Simulation summary

Bi2Cu (I4/mcm, #140), (101) facet, 4.4 Å thick layer / DFT-PBEsol / surface energy σ 0.4 J/m2
Ir2CdMgSr6O12 (R32, #155) / MACE-MPA-0 (machine-learned potential) / S-wave velocity of the polycrystalline material 2.755 km s⁻¹ / θD^el 376.0 K
CoNiGeSi (P21), (001) surface, 4.6 Å film / DFT (LDA) / DOS within ~0.2 eV of EF 0.756 states/eV per atom
Cd3Au (Pm-3m, #221), (111) facet, 7.4 Å thick layer / DFT-PBEsol / surface energy σ 0.5 J/m2
ZrHf2C3 (Immm, #71) / PET-MAD-S 1.6 (machine-learned potential) / formation enthalpy -1.1 eV/atom
ordered Ga0.5Al0.5P (P3m1, #156), (11-20) facet, 7.6 Å thick layer / HSE06@PBE / CBM depth below vacuum 3.6 eV
PbGeCSi (R3m, #160), N substitutional on C, 14.3% N-doped / DFT-PBEsol / unit-cell edge length a 3.835 angstrom / unit-cell parameter c 18.69 angstrom / mean distance between the dopant and the closest atom 1.786 angstrom / relative change in volume per atom 0.714 %
In2Ga3AlAs6 (P3m1), Hg substituting for Al, 1 in 4 / DFT-r2SCAN / substitution energy 2.0 eV
NiPdGeSi (Pmm2, #25) / DFT-PBEsol / S-wave velocity of the polycrystalline material 2.449 km s⁻¹ / θD^el 345.6 K
GaCa (Cmcm, #63), Sn substitutional on Ga, 25% Sn-doped / DFT-PBE / DOS within ~0.4 eV of EF 0.549 states/eV per atom
NbWMo2S8 (Pmm2), neutral Nb-on-Mo antisite (site 1 of 2), 24-atom cell / PBE+D3(BJ) / average outward displacement of the defect's nearest neighbors 0.030 angstrom / greatest distance moved by any host atom 0.032 angstrom
SnMg2SiN4 (I-4, #82), neutral N monovacancy, 32 atoms per supercell / DFT (LDA) (remark: doubtful: the moment doesn't fit the electron count, so bands are partly filled on this k-mesh) / calculated largest Eg near the Fermi energy 1.851 eV / calculated occupied-unoccupied gap 0.000 eV